Calculated properties

Q: What does r2SCAN give for the (100) surface of UCu4Ag (F-43m) (ending in half a plane of Ag over 2 Cu)?
A: The surface energy γ is 1.5 J/m^2.

Task: estimate the PBE0 result for Sc on Hf's site next to Y on Hf's site in monoclinic HfO2 (P21/c) (remark: the host may rearrange around Sc_Hf–Y_Hf(+1); the host may rearrange around Sc_Hf(+1)).
Answer: E_b (positive if bound) for (Sc_Hf-Y_Hf)^{1+} from Sc_Hf^{1+} + Y_Hf^{0} 1.26 eV

Task: estimate the r2SCAN result for a neutral O vacancy defect (Va_O) in monoclinic Ta2Zn3O8 (#15) (site 8f at 0.2 0.38 0.35, O-rich).
Answer: defect formation energy without geometry optimisation 5.99 eV and total magnetic moment change ΔM 0.0 μ_B

Task: estimate the r2SCAN result for rhombohedral Mn4ZnO8 (0001) (#166) (terminated by half a plane of Zn over 4 O).
Answer: direction-averaged surface stress (tensile positive) 0.7 N/m

Q: What does r²SCAN+rVV10 give for MgS2O6F2 (P-3)?
A: The E_exf is 11.9 meV/Å^2, the exfoliation energy is 24 meV per atom, the ionization potential (IP) of the isolated layer is 8.66 eV and the monolayer electron affinity χ is 1.35 eV.

Q: What does r2SCAN give for a substitutionally disordered alloy of La0.5Bi0.5VO4 (#141)?
A: The energy of mixing is 3.4 meV per atom, the symmetric Margules parameter W is 0.081 eV per shared site, the density is 5.41 g cm⁻³ and the relative volume deviation from Vegard's law is 0.1 %.

Q: What does r2SCAN give for a neutral La vacancy defect (Va_La) in triclinic NaLa(SO4)2 (sodium lanthanum double sulfate) (#2) (La-rich)?
A: The E_form is 16.1 eV.

Task: estimate the r²SCAN with HSE06 band edges result for Mg on Tm's site in TmMoO4F (C2/m) (remark: further charges may be stable).
Answer: ZPL position for electron capture by a center of charge 0 3.36 eV, reorganization energy for electron capture by the q = 0 defect 2.24 eV, ⟨ħω⟩ (e⁻ capture, initial q = 0) 56 meV, lower-bound estimate of the Huang–Rhys parameter S for electron trapping in charge state 0 40.0, classical barrier for nonradiative electron capture in the 0 charge state 0.14 eV and PL peak position for radiative electron capture by the 0 charge state 1.13 eV

Task: estimate the r2SCAN result for the (011) surface of SrCd2 (Imma) (ending in Sr over Cd).
Answer: vacuum work function 2.7 eV

Task: estimate the HSE06 result for C on Al's site next to Cl on O's site in alpha-Al2O3 (R-3c) (remark: C_Al–Cl_O(-2) can rearrange into a lower defect; C_Al–Cl_O(-2) has rearranged away from the named sites; C_Al–Cl_O(-3) has rearranged away from the named sites; C_Al–Cl_O can rearrange into a lower defect).
Answer: ε(2-/3-) − E_v 6.38 eV and E_c − ε(2-/3-) 1.72 eV

Q: What does r2SCAN give for a neutral P vacancy defect (Va_P) in monoclinic Sc6P3Se2S (#12) (site 2a at 0 0 0, P-rich)?
A: The defect formation energy without geometry optimisation is 4.22 eV and the total magnetic moment change ΔM is 0.0 μ_B.

Q: What does r²SCAN with HSE06 band edges give for Mg on In's site in InAl7N8 (Cm) (in equilibrium with the phases into which the crystal would decompose) (remark: further charges may be stable)?
A: The formation energy (E_F = E_g/2) is -0.11 eV.

Task: estimate the r2SCAN result for Mg on B's site next to a vacancy of N in BN (F-43m) (remark: v_N can rearrange into a lower defect).
Answer: E_b (positive if bound) for (Mg_B-Va_N)^{2+} from Mg_B^{0} + Va_N^{2+} 3.39 eV, E_b (positive if bound) for (Mg_B-Va_N)^{1+} from Mg_B^{1-} + Va_N^{2+} 3.74 eV, E_b (positive if bound) for (Mg_B-Va_N)^{0} from Mg_B^{1-} + Va_N^{1+} 3.30 eV, E_b (positive if bound) for (Mg_B-Va_N)^{1-} from Mg_B^{1-} + Va_N^{0} 3.34 eV and E_b (positive if bound) for (Mg_B-Va_N)^{2-} from Mg_B^{1-} + Va_N^{1-} 2.43 eV

Q: What does r²SCAN+rVV10 with HSE06 band edges give for interstitial V in beta-V2O5 (P21/m) (in equilibrium with the phases into which the crystal would decompose)?
A: The energy of formation for net charge +5 with the electron chemical potential at the VBM is -9.15 eV, the energy of formation for net charge +4 with the electron chemical potential at the VBM is -7.13 eV and the energy of formation for net charge +2 with the electron chemical potential at the VBM is -2.62 eV.

Task: estimate the r²SCAN with HSE06 band edges result for Al vacancy in AlSnSbO6 (P-31c) (remark: further charges may be stable).
Answer: ZPL position for electron capture by a center of charge 0 1.92 eV, reorganization energy for electron capture by the q = 0 defect 0.60 eV, ⟨ħω⟩ (e⁻ capture, initial q = 0) 62 meV, lower-bound estimate of the Huang–Rhys parameter S for electron trapping in charge state 0 9.7, classical barrier for nonradiative electron capture in the 0 charge state 0.72 eV and PL peak position for radiative electron capture by the 0 charge state 1.32 eV

Task: estimate the HSE06 result for an O vacancy defect (Va_O) in rhombohedral Ba3AlB3O9 (#148) (site 18f at 0.04 0.14 0.38).
Answer: ε(2+/0) − E_v 3.97 eV, E_c − ε(2+/0) 2.37 eV, ε(0/1-) − E_v 5.68 eV, E_c − ε(0/1-) 0.66 eV, ε(1-/2-) − E_v 6.10 eV and E_c − ε(1-/2-) 0.24 eV

Q: What does r2SCAN give for Hf on La's site next to Hf on La's site in hexagonal La2O3 (P-3m1)?
A: The ε(2+/0) − E_v is 3.86 eV.

Q: What does r²SCAN+rVV10 with HSE06 band edges give for N replacing S (N_S) in orthorhombic Nb2PS10 (#18) (site 4c at 0.06 0.62 0.4, in the growth that favours it most)?
A: The formation energy (E_F = E_g/2) is 1.78 eV.

Q: What does r²SCAN+U give for monoclinic MnKHP3O10 (110) (#15) (terminated by half a plane of MnH over K)?
A: The surface energy γ is 0.5 J/m^2.

Q: What does r²SCAN with HSE06 band edges give for Sc replacing Mg (Sc_Mg) in hexagonal MgCN2 (magnesium carbodiimide) (#194) (remark: further charges may be stable)?
A: The free-to-bound emission linewidth at 300 K (hole capture in charge state -1) is 0.94 eV.

Q: What does r2SCAN give for a C self-interstitial adjacent to vanadium replacing Si in 4H-carborundum?
A: The E_b (positive if bound) for (V_Si-C_i)^{3+} from V_Si^{1+} + C_i^{2+} is 0.71 eV, the E_b (positive if bound) for (V_Si-C_i)^{2+} from V_Si^{1+} + C_i^{1+} is 1.33 eV, the E_b (positive if bound) for (V_Si-C_i)^{1+} from V_Si^{0} + C_i^{1+} is 1.97 eV, the E_b (positive if bound) for (V_Si-C_i)^{0} from V_Si^{0} + C_i^{0} is 2.23 eV and the E_b (positive if bound) for (V_Si-C_i)^{1-} from V_Si^{1-} + C_i^{0} is 2.33 eV.

Task: estimate the r2SCAN result for the (100) surface of CoAs2 (P21/c) (ending in As over Co).
Answer: vertical relaxation of surface arsenic (negative towards the centre of the slab) -0.15 Å

Q: What does r²SCAN+rVV10 with HSE06 band edges give for O replacing Bi (O_Bi) in orthorhombic Bi2ZnBa2 (#72) (in the growth that favours it most)?
A: The formation energy (E_F = E_g/2) is 2.13 eV.

Q: What does r2SCAN give for triclinic Ta3S5 (001) (#1) (terminated by Ta over S and S)?
A: The vacuum work function is 4.2 eV.

Task: estimate the r2SCAN result for orthorhombic Mg2BaO3 (101) (#71) (terminated by half a plane of Ba over O).
Answer: vertical relaxation of surface barium (negative towards the centre of the slab) -0.21 Å

Q: What does HSE06 give for F on O's site in Mg6CdZnO8 (P4/mmm) (site 2e at 0 0.5 0.5) (remark: further charges may be stable)?
A: The ε(1+/0) − E_v is 2.94 eV and the E_c − ε(1+/0) is 0.02 eV.

Q: What does r²SCAN+rVV10 give for orthorhombic UCuCsSe3 (001) (#63) (terminated by half a plane of CsCuSe over Se, from the bulk band edges)?
A: The valence band maximum below the vacuum level is 4.1 eV.

Task: estimate the HSE06 result for beta-distrontium silicate (001) (terminated by Sr over O, from the bulk band edges).
Answer: E_vac − E_CBM -1.1 eV

Q: What does r²SCAN with HSE06 band edges give for a Ga self-interstitial (Ga_i) in monoclinic Ga4SiO8 (#12) (remark: further charges may be stable)?
A: The ε(3+/1+) − E_v is 2.82 eV and the E_c − ε(3+/1+) is 1.78 eV.

Q: What does r²SCAN+rVV10 give for orthorhombic PdTaSe5 (#63)?
A: The bulk interlayer spacing is 6.36 Å and the nearest atom-pair distance across the interlayer gap is 3.78 Å.

Task: estimate the r2SCAN result for antiferrodistortive strontium titanium trioxide (100) (terminated by O over SrTiO).
Answer: surface energy γ 1.2 J/m^2

Q: What does HSE06 give for a Sr self-interstitial (Sr_i) in δ-strontium metasilicate (remark: further charges may be stable)?
A: The ε(2+/1+) − E_v is 4.82 eV, the E_c − ε(2+/1+) is 1.37 eV, the ε(1+/0) − E_v is 5.72 eV and the E_c − ε(1+/0) is 0.47 eV.